Computed values

Formula & Symmetry & Method & Result \\
\hline
TiInTe2 & R3m & r²SCAN+rVV10 & n(In 5s) per atom summed over filled states 1.8; centre of gravity of the occupied In 5s states with respect to the Fermi energy -4.27 eV; n(In 5p) per atom summed over filled states 1.2; n(Ti 3d) per atom summed over filled states 2.8; centre of gravity of the occupied Ti 3d states with respect to the Fermi energy -2.07 eV; n(Te 5s) per atom summed over filled states 1.7 \\
Zn4PtRhSi2 & P-6m2 & r2SCAN meta-GGA & ρλ along the worst axis 95.8 ×10⁻¹⁶ Ω m² \\
AlGaMgSc & Pmmm & r2SCAN meta-GGA & imaginary dielectric function ε_2 (interband only) at 0.5 eV 25; imaginary dielectric function ε_2 (interband only) at 0.75 eV 21; imaginary dielectric function ε_2 (interband only) at 1 eV 18; imaginary dielectric function ε_2 (interband only) at 1.25 eV 17; imaginary dielectric function ε_2 (interband only) at 1.5 eV 25; imaginary dielectric function ε_2 (interband only) at 2 eV 29 \\
Zn2CaSr2Ge2 & R-3m & r²SCAN+rVV10 & plasma frequency 1.71 eV; root mean square (RMS) electron velocity on the Fermi surface 3.05 ×10⁵ m/s; bulk resistivity × electron mean free path 53.1 ×10⁻¹⁶ Ω m²; ω_p,min 1.42 eV; largest intraband plasma frequency 1.84 eV; resistivity scaling figure of merit ρλ for the best axis 45.9 ×10⁻¹⁶ Ω m² \\